First-principles data

1. Cd5OSe4 in I-4m2: r2SCAN direction-averaged hole mass m_h (harmonic mean) 0.238 mₑ, arithmetic mean of the Voigt and Reuss shear moduli 14.64 GPa, polycrystalline Young's modulus (Hill) 40.55 GPa, elastic stiffness constant C11 90.47 GPa, elastic stiffness constant C12 44.66 GPa
2. aluminum selenide (Al2Se3) in Pna2_1, -1.6% uniaxial strain along [100]: TPSSh theoretical energy band gap 1.94 eV; vs observed: unstrained Al2Se3 (α): band gap 3.1 eV
3. monoclinic benzene (C6H6): HSE06+D3 theoretical energy band gap 5.40 eV
4. tantalum titanium oxide (TaTi2O6) in P-31m, P-31m order with 33% unlike pairs: MACE-MPA-0 (machine-learned potential) Debye temperature from elastic constants 456.3 K
5. intermetallic PuIn3 in Pm-3m: SCAN+rVV10 (remark: not the ground state) electronic DOS in a window of about ±0.2 eV centered on the Fermi energy 2.214 states/eV per atom, Fermi velocity averaged over the Fermi surface 1.491 10⁵ m/s, spin polarization around the Fermi energy 81.16 %, largest on-site spin moment 5.477 Bohr magnetons
6. Cs2InCl5 in P4/mmm: r²SCAN+SOC (remark: doubtful) direction-averaged hole mass m_h (harmonic mean) 1.780 mₑ
7. La2AsSe in C2/c: BEEF-vdW formation enthalpy -1.83 eV atom⁻¹
8. SiSn in F-43m: r2SCAN median ħω of optical transitions 3.414 eV, energy per atom referenced to the P3m1 structure -8.00 meV per atom
9. CoCrS2Br2, sheet, -1% uniaxial strain along a shortest lattice vector: LDA largest on-site spin moment 2.620 Bohr magnetons
10. MgAlInSiO6 in R3: HSE06 electron effective mass m* 0.37 mₑ
11. intermetallic TaTiMoPd in P4mm, on the lattice of HfTiMoPd: LDA electronic DOS in a window of about ±0.2 eV centered on the Fermi energy 0.839 states/eV per atom, Fermi velocity averaged over the Fermi surface 3.353 10⁵ m/s
12. intermetallic Nb5Mn4Ru in P4/mmm, +2% biaxial strain in the (001) plane: PBEsol V/N 14.5 Å^3/atom
13. intermetallic Co3CuAl3 in R3m: PET-OMat-S (machine-learned potential) V/N 12.7 Å^3/atom
14. lead mercury telluride (PbHgTe2) in C2: MACE-MPA-0 (machine-learned potential) formation enthalpy -0.21 eV atom⁻¹
15. Sb2Te3 in R-3m: r²SCAN+D4 theoretical energy band gap 0.00 eV; vs observed: Sb2Te3 (rhombohedral, R-3m): band gap 0.3 eV
16. GaBN2 in Pmma: PBE0@PBE theoretical minimum direct energy gap 4.391 eV